DFT results

optB88-vdW//r2SCAN+rVV10 gives the reaction benzotriazole → C6H4N3* + H* (by N-H scission, opening one of the surface's Si-O bonds) on methylated amorphous SiO2 (a model of SiOCH), with 2.8 Si-CH3 and 1.4 OH per nm² (1.45 nm² cell) (remark: not checked against measurements; one patch of a glass that a learned potential made; the slab may have a lower form) a reaction energy before product desorption, relative to the separated reactants of 0.61 eV.
optB88-vdW//rev-vdW-DF2 gives SiIOCH3(ads) → CH3O(ads) + SiI(ads) on TaSi2(10-12) with Si termination (remark: not checked against measurements; a pose with a barely broken bond is lower) an energy change of the surface reaction, each species adsorbed on its own of -0.53 eV.
r2SCAN+rVV10 predicts that the reaction O-H* + Hf(MeCp)2Me(OMe) → O-Hf(MeCp)2(OMe)* + CH4 (Hf(MeCp)2Me(OMe) = methoxo(methyl)bis(methylcyclopentadienyl)hafnium) on OH-terminated amorphous TiO2 (4.1 OH nm⁻²) (simulation cell cross-section 1.46 nm²) (remark: not checked against measurements; one patch of a glass that a learned potential made) has a reaction energy before product desorption, relative to the separated reactants of -3.21 eV, a reaction energy between isolated reactants and isolated products of -2.91 eV and an E_des of the gaseous product of 0.30 eV.
optB88-vdW//r2SCAN+rVV10 gives the reaction [C6H6N]* + HfCl4 → Cl* + [C6H6N]HfCl3 at a full inhibitor layer of aniline (bound by aniline + OH* → C6H6N* + H2O; 2.7 per nm²), less one molecule per cell, on Mo native oxide, modeled as a-MoO3 with 4.1 OH/nm² (simulation cell cross-section 1.46 nm²) (remark: not checked against measurements; a structure isn't fully relaxed; one patch of a glass that a learned potential made) a reaction energy between isolated reactants and isolated products of 1.11 eV.
rev-vdW-DF2//r2SCAN+rVV10 gives the reaction HfCl4 → HfCl3* + Cl* at a full inhibitor layer of aniline (bound by aniline + OH* → C6H6N* + H2O; 3.8 per nm²) on OH-terminated disordered RuO2 layer on Ru(0001) at 3.8 OH/nm², modelling native ruthenium oxide (simulation cell cross-section 1.57 nm²) (remark: not checked against measurements; its electronic state is in doubt; one patch of a glass that a learned potential made; other bonds change too) a reaction energy before product desorption, relative to the separated reactants of -0.36 eV.
RPBE//rev-vdW-DF2 predicts that CHCHCHC(ads) → CHCHC(ads) + CH(ads) on Mo3Si(110) with Si termination (remark: not checked against measurements) has an energy change of the surface reaction, each species adsorbed on its own of 0.12 eV.
optB88-vdW//r2SCAN+rVV10 gives the reaction MoCl5 → MoCl4* + Cl* at a full inhibitor layer of trimethoxy(phenyl)silane (bound by SiPh(OMe)3 → SiC9H13O3* + ½ H2; 1.3 per nm²) on Mo (110), bare (simulation cell cross-section 1.54 nm²) (remark: not checked against measurements; other bonds change too) a reaction energy before product desorption, relative to the separated reactants of -5.89 eV.
HSE06-D3(BJ)//r2SCAN+rVV10 gives the etch step (*Si)2(*SiF)SiF → the surface without it + SiF2(g) (SiF2 leaving, with its neighbour's F; once the site has reacted with 1 F2) on unpassivated Si(100) surface, p(2×2) reconstruction with buckled dimers (1.18 nm^2 surface supercell) (remark: r2SCAN+rVV10 missed its lab check on desorption; for the first to leave a perfect terrace; other bonds change too) a reaction energy to the separated products of 5.00 eV.
ωB97M-V//r2SCAN+rVV10 predicts that the etch step *Sr + *OH + HBr(g) → *Sr-Br + H2O(g) (HBr turning OH into H2O, with its Br going to Sr; once the site has reacted with 1 HBr) on bare tetragonal SrTiO3(001), SrO-ended (1.21 nm² cell) (remark: not checked against measurements; other bonds change too) has an energy of reaction at the most favorable site found, from isolated reactants to desorbed products of -1.11 eV.
rev-vdW-DF2 on r2SCAN+rVV10 geometries gives the reaction Si-O + H2O → Si-OH + H-O of one molecule with one Si-O bond in amorphous phase of La2Si2O7 (for one 1.59 Å Si–O bond chosen for a low-energy transition state, attacked Si bonded to 4 O, leaving O bonded to 1 Si and 2 La at 105° and 141° to that bond) (remark: the same calculation in r2SCAN+rVV10 missed its lab check on reaction energies; a learned potential made the glass; other bonds change too; the search is unsure in glasses with a metal; the attacked bond doesn't fully break) a ΔE_rxn (vs. free molecule + empty glass, negative = favourable) of -0.28 eV.
optB88-vdW//r2SCAN+rVV10 predicts that the reaction Ru(EtCp)(NC4H4) → Ru(NC4H4)* + EtCp* (Ru(EtCp)(NC4H4) = (ethylcyclopentadienyl)(pyrrolyl)ruthenium) on bare Cu(111) (0.88 nm² cell) (remark: not checked against measurements) has a reaction energy before product desorption, relative to the separated reactants of -0.18 eV.
r2SCAN+rVV10 gives the reaction O-[C4H12NSi]* + WF6 → O-WF5* + [C4H12NSi]F at a full inhibitor layer of bis(dimethylamino)dimethylsilane (bound by SiMe2(NMe2)2 + H* → SiC4H12N* + C2H7N; 1.8 per nm²) on OH-terminated amorphous Al2O3 (7.2 OH nm⁻²) (simulation cell cross-section 1.11 nm²) (remark: not checked against measurements; one patch of a glass that a learned potential made; the slab has a lower form) a reaction energy before product desorption, relative to the separated reactants of -1.16 eV and a reaction energy between isolated reactants and isolated products of -0.58 eV.
r2SCAN+rVV10//rev-vdW-DF2 gives the reaction Ir(acac)2* + O* → Ir(CH3C(O)CC(CH3)O)(acac)* + OH* on Ir(111) (acac: acetylacetonate) (remark: this method puts whole depositions too far uphill) an energy change of the surface reaction, each species adsorbed on its own of -0.54 eV.
optB88-vdW//rev-vdW-DF2 gives the elementary step CH3CH2CHCH2* + * → CH3CHCHCH2* + H* on Ru(0001) (remark: not checked against measurements) an energy change of the surface reaction, each species adsorbed on its own of -0.36 eV.
optB88-vdW//r2SCAN+rVV10 predicts that the reaction MoO2Br2 → MoO2Br* + Br* on Co (0001), bare (simulation cell cross-section 0.84 nm²) (remark: not checked against measurements) has an energy of the adsorbed products relative to the separated reactants, with surface annealing of -2.88 eV.
r2SCAN+rVV10 gives the etch step *RhBr2 + *Br → RhBr3(g) (the Rh is an adatom, and takes Br from the terrace) on Rh(111) with its terrace covered by 1.0 Br per nm² (0.99 nm^2 surface supercell) (remark: not checked against measurements; r2SCAN+rVV10's magnetism here may be an artefact; the open-shell product is less sure) a reaction energy to the separated products of 6.12 eV and an E_des (from the most stable adsorbed form found) of 5.83 eV.